Calculated properties

crystal & symmetry & method & κ$_{ph}$,a (300 K, r2SCAN BTE) [W/mK] & κ$_L$ along b at 300 K (r2SCAN, phonon BTE) [W/mK] & phonon thermal conductivity along the c axis at 300 K from r2SCAN Boltzmann transport calculations [W/mK] & thermal-conductivity-weighted median phonon mean free path at 300 K from r2SCAN BTE calculations [nm] & isotopically pure average lattice thermal conductivity at 300 K (r2SCAN, BTE) [W/mK] & τ$_{4ph}$⁻¹/τ$_{tot}$⁻¹ for heat-carrying modes (r2SCAN-BTE, T = 300 K) [%] \\
\hline
ZnBeSi$_2$P$_4$ & I$\bar{4}$ & DFT (r2SCAN) & 40.59 & 40.59 & 37.61 & 501.9 & 42.39 & 4.7 \\
barium magnesium oxide BaMg$_2$O$_3$ & Immm & DFT (r2SCAN) & 9.64 & 11.16 & 7.92 & 12.2 & 9.77 & 6.9 \\
AlCu$_2$BS$_4$ & I$\bar{4}$ & r2SCAN+rVV10 & 7.35 & 7.35 & 8.37 & 184.2 & 7.75 & 9.0 \\
rhombohedral lanthanum oxyfluoride & - & DFT (r2SCAN) & 8.15 & 8.15 & 4.98 & 23.6 & 7.10 & 4.0 \\